* tetragonal NiFeO$_2$ [I4$_1$/amd, No. 141]: r2SCAN+U formation energy -1.3 eV/atom
* rhombohedral NaCu$_4$Te$_2$Se [R3m, No. 160]: r2SCAN formation energy -0.3 eV/atom